First-principles data

(10$\bar{1}$0) rhombohedral MgHfAs$_2$ surface (space group R$\bar{3}$m, #166), 5.5-Å-thick slab | HSE06 (remark: doubtful: the k-mesh, or the interpolation on it, may be too coarse) | computed bandgap 0.54 eV
tetragonal MgAu$_5$As (space group P4/mmm, #123), Ag$_{\mathrm{Au}}$ (10-fold site), substituted fraction x = 1/20 | r2SCAN+rVV10 (remark: doubtful: it includes the strain energy of another functional's geometry) | ΔE$_{sub}$ 0.01 eV
(110) tetragonal AgCu$_5$Zn$_4$ surface (space group P4/mmm, #123), 8.3-Å-thick slab | HSE06 (remark: doubtful: the cells may differ in a second way, such as a distortion that only some of them made, so their differences needn't come from the stated change) | electron work function 4.37 eV
(100) tetragonal ScRhCoSi$_2$ surface (space group I$\bar{4}$m2, #119), 3.8-Å-thick slab | PBEsol | computed bandgap 0.00 eV
Ca2CdI6 (space group P-31m), neutral Ca vacancy, 27-atom cell, from the pure elements | rVV10 | E$_f$ 6.34 eV
tetragonal CuIn$_2$AsS$_2$ (space group I$\bar{4}$m2, #119), Cl$_{\mathrm{S}}$, substituted fraction x = 1/10 | r2SCAN+D4 | ΔE$_{sub}$ 0.59 eV
monoclinic Ca$_2$MnRe$_3$O$_{16}$ (space group Cm, #8) | GAM (remark: doubtful) | CBM effective mass 7.56 m₀
Ba2PtSi (space group Amm2) | r²SCAN | D(E) averaged from about 0.4 eV below to about 0.4 eV above E$_F$ 0.574 states/eV per atom
orthorhombic Cu$_6$Ag$_4$ZnCd (space group Amm2, #38) | rMS-RPBEl | D(E) averaged from about 0.4 eV below to about 0.4 eV above E$_F$ 0.286 states/eV per atom
4Hb-tantalum(IV) sulfide, Mg$_{\mathrm{Ta}}$ (site 1 of 2), substituted fraction x = 1/12 | LDA | D(E) averaged from about 0.4 eV below to about 0.4 eV above E$_F$ 0.468 states/eV per atom
cubic TiRuNiAl (space group F$\bar{4}$3m, #216), V$_{\mathrm{Ni}}$[0], 32-atom supercell | r2SCAN+rVV10 | D(E) averaged from about 0.4 eV below to about 0.4 eV above E$_F$ 0.527 states/eV per atom
(010) orthorhombic La$_3$Pt$_2$NiZnSn$_2$ surface (space group Amm2, #38), 19.4-Å-thick slab | PBEsol | surface energy per unit area 1.12 J m⁻²